| Compound | Space group | Case | Theory | Remark | Result |
|---|---|---|---|---|---|
| monoclinic Sr₂PrSbO₆ | P2₁/c | - | hybrid DFT (HSE06) | 4f levels left out | computed band gap 5.54 eV |
| Sr14Nb6O29 | P1 | element: O, site: O10 | the Bethe-Salpeter equation for an X-ray absorption spectrum (on r2SCAN's bands) | at one of O's 29 sites | BSE absorption cross-section at the first O K-edge peak 1.12 Mb |
| orthorhombic NaErTi₂O₆ | Pmn2₁ | - | r2SCAN+rVV10, for one domain at 0 K | - | magnitude of the longitudinal piezoelectric coefficient d33 along c 5.3 pC/N |
| trigonal Y₂ScN₃ | P-3m1 | - | AMSET without the carriers' screening of phonons (r2SCAN's bands fitted to HSE06's, with spin-orbit coupling) | - | polar optical phonon (POP) fraction of intrinsic hole scattering at 600 K 99 %; thermoelectric power factor (PF) anisotropy ratio, best/worst axis, with hole doping optimized for the best axis (AMSET, T = 600 K) 1.1; maximum p-type power factor along the best axis at 600 K from AMSET 15.4 μW/(cm K²); σ (p = 10¹⁹ cm⁻³, 600 K, AMSET) 39 S/cm; AMSET carrier mobility at a p-type doping level of 10¹⁹ cm⁻³ and T = 600 K 24 cm²/Vs |
| hexagonal BaErCd₄ | P6/mmm | - | DFT (r2SCAN) | 4f moments left out | total magnetic moment per atom 0.00 μB/atom |
| RbCu2TaTe4 | Ama2 | - | DD-RSH-CAM with spin-orbit coupling | - | computed band gap 2.14 eV |
| rhombohedral Sr₃(BO₃)₂ | R-3c | (01-12) slab | DFT (r2SCAN) | - | E_surf 0.79 J m-2 |
| tetragonal SrGaN | P4/nmm | - | Boltzmann equation in the hybrid HSE06 | without scattering by electrons; metallic, and in good metals electrons carry most of the heat; the lattice part leaves out scattering by electrons, so may be too high | carrier thermal conductivity LσT at 300 K calculated with PBEsol 26.00 W/(m K); κL,max/κL,min (HSE06, 300 K) 2.01; κL along the lowest-κL direction (HSE06, 300 K) 1.61 W/(m K); orientationally averaged κph at T = 300 K from the BTE with HSE06 force constants 2.70 W/(m K) |
| cubic Ga₃Te₄ | P-43m | - | r2SCAN+rVV10 | - | rigidity modulus 6 GPa; E 17 GPa |
| cubic Os₃Si₇ | Im-3m | (111) slab | DFT (r2SCAN) | - | WF 4.89 eV |
| tetragonal Zn₃MnFe₈O₁₆ | P-4m2 | - | HSE06, on the structure from r2SCAN+U | - | clamped-ion dielectric permittivity ε(∞) 4.90 |
| orthorhombic AgZnInTe₃ | C222₁ | - | r2SCAN+rVV10 | - | density ρ 5.88 g/cm3; decomposition energy (negative if stable) 10 meV/atom; E_coh 2.89 eV atom⁻¹ |
| monoclinic Cu₂HgSiTeS₃ | Cm | (001) slab | r2SCAN+rVV10 | - | E_surf 0.45 J m-2 |
| WMn3B4 | Pmm2 | - | DFT (r2SCAN) | - | density ρ 9.05 g/cm3; decomposition energy (negative if stable) 12 meV/atom; E_coh 5.74 eV atom⁻¹; D(EF) 0.29 per eV per atom |
| monoclinic K₂Sb₃Te₆ | C2/m | - | r2SCAN+rVV10 | - | volume per atom 36.9 A^3/atom |
| monoclinic Sc₂OSe₂ | C2/m | - | DFT (r2SCAN) | - | density ρ 4.32 g/cm3; decomposition energy (negative if stable) 44 meV/atom; E_coh 5.74 eV atom⁻¹ |